Computed values

HISS+SOC predicts that NaAg4Cl5 in I4/mmm, No. 139 (+1.5% uniaxial strain along [001]) has a volume of 21.9 Å³ per atom.
HSE06+D3 predicts that ClF (chlorine monofluoride) in P2_1/c, No. 14 (at 1.5 GPa) has a calculated E_gap of 4.11 eV.